DFT results

monoclinic HfO2 (P21/c), Ca on Hf's site next to S on O's site, charge +4, at a 3-fold site of O, C1 symmetry by DFT-r2SCAN (remark: the structure may be metastable in r2SCAN) -> mean distance from S to 3 O neighbours (for the defect's S) 1.562 Å, net spin moment 0 μB